Calculated properties

With LDA, we obtain for AlIn$_{2}$PSb$_{2}$ (I$\bar{4}$m2) a lowest ω$_{opt}$(Γ) (< 0 if imaginary) of 50.06 cm-1.